Within r2SCAN+rVV10, rock-salt ZrAs is found to have a formation energy from the elements of -1.29 eV per atom.
RbMgI3 (space group P63/mmc) was studied in r2SCAN+rVV10, where its ρ equals 4.17 g/cm^3, its ΔE vs. competing phases equals 26 meV per atom and its cohesive energy equals 2.81 eV per atom.
WOBr$_3$ (space group C2/m, #12) was studied in r2SCAN+rVV10, where its lowest optic-mode frequency ω$_{opt}$,min equals -11 1/cm and its max. Gamma-point phonon frequency (incl. LO/TO splitting) equals 756 1/cm.
CaAgSb (space group Pnma, #62) was studied in r2SCAN, quasi-harmonic to first order, where its direction-averaged linear expansion coefficient α$_L$(300 K) computed with the r2SCAN functional equals 19.4 ×10⁻⁶ K⁻¹, its average Grüneisen parameter at 300 K (r2SCAN) equals 1.99 and its isochoric temperature derivative of pressure at 300 K from r2SCAN equals 3.19 MPa/K.
Within DFT (PBEsol), La$_3$Si$_4$ (space group Immm, #71) is found to have a mean atomic volume of 23.1 Å^3/atom.
GaAl$_2$Ge$_3$ (space group P2/m, #10) was studied in r2SCAN meta-GGA, where its α$_{sol}$ (flat surface) equals 11 %, its −Re(ε)/Im(ε) at a wavelength of 300 nm equals 4.41, its reflectivity R(λ = 300 nm) equals 90 %, its visible light transmission (VLT) at 10 nm film thickness equals 6 % and its reflectance contrast between polarisations at 300 nm equals 6 points.
VReCo$_2$B$_2$ (space group Pmn2$_1$, #31) was studied in r2SCAN meta-GGA, where its formation energy from the elements equals -0.44 eV per atom.
LaTc2Ga2B (space group P4/mmm) was studied in DFT (PBEsol), where its magnetization M equals 0.00 μB/atom.
CsKO (space group F-43m, #216) was studied in r2SCAN meta-GGA, where its high-frequency dielectric constant equals 3.50, its lowest optic-mode frequency ω$_{opt}$,min equals 124 1/cm, its max. Gamma-point phonon frequency (incl. LO/TO splitting) equals 303 1/cm and its frequency of K vibrating in phase with its periodic images equals 119 1/cm.
Within r2SCAN meta-GGA, Na$_2$BaH$_3$Br (space group I4mm, #107) is found to have a mean atomic volume of 20.2 Å^3/atom.
LuBe$_5$ (space group P6/mmm, #191) was studied in r2SCAN meta-GGA, where its mean atomic volume equals 11.0 Å^3/atom.
Within r2SCAN meta-GGA, LaPS4 (space group I41/acd) is found to have a high-frequency dielectric constant of 5.24.
CsAu$_3$Te$_2$ (space group P-3m1, #164) was studied in r2SCAN+rVV10, where its mean atomic volume equals 33.3 Å^3/atom.
In the lab, Si2ON2 (Cmc21) shows a density of 2.8 g/cm³ (theoretical (fully dense) density). sinoite (Si$_2$ON$_2$) was studied in r2SCAN+rVV10, where its ρ equals 2.83 g/cm^3, its ΔE vs. competing phases equals -17 meV per atom and its cohesive energy equals 6.29 eV per atom.
Within r2SCAN meta-GGA, PtGaAl (space group P4/nmm, #129) is found to have a magnetization M of 0.00 μB/atom.
Within r2SCAN+D4, Hg$_2$SCN (space group P-1, #2) (remark: without LO-TO splitting) is found to have a maximum zone-center phonon frequency (no LO-TO splitting) of 2124 1/cm.
Within r2SCAN+rVV10, SrBi$_2$Po$_4$ (space group R-3m, #166) is found to have a ρ of 8.42 g/cm^3, a ΔE vs. competing phases of 49 meV per atom and a cohesive energy of 2.97 eV per atom.
Within r2SCAN meta-GGA, Na$_4$Al$_3$Si$_3$O$_{12}$Cl (space group P-43n, #218) is found to have a hydrostatic piezoelectric charge coefficient of 0.0 pC/N, a maximum shear-mode piezoelectric charge coefficient of 6.8 pC/N and a largest squared coupling factor of the thickness-shear mode of 3.8 %.
LuTaC (space group P3m1, #156) was studied in r2SCAN+rVV10, where its mean atomic volume equals 16.1 Å^3/atom.
Within DFT (PBE), NbMnRh₆ (space group #225) is found to have a theoretical energy band gap of 0.00 eV.
NaNbBr$_2$Cl$_6$ (space group P-1, #2) was studied in r2SCAN+rVV10, where its theoretical energy band gap equals 1.70 eV.
Gd$_2$Re$_2$B$_2$C (space group C2/m, #12) was studied in r2SCAN meta-GGA, where its formation energy from the elements equals -0.45 eV per atom.
SrCd$_3$O$_4$ (space group Cmmm, #65) was studied in r2SCAN with independent particles and r2SCAN's gap, where its IPA optical dielectric constant equals 5.22 and its difference in optical absorption threshold between polarizations equals 0.15 eV.
Within r2SCAN meta-GGA, In$_2$NbMoS$_4$ (space group Pmm2, #25) is found to have an α$_{sol}$ (flat surface) of 52 %, a −Re(ε)/Im(ε) at a wavelength of 633 nm of 0.00, a reflectivity R(λ = 633 nm) of 39 % and a visible light transmission (VLT) at 10 nm film thickness of 34 %.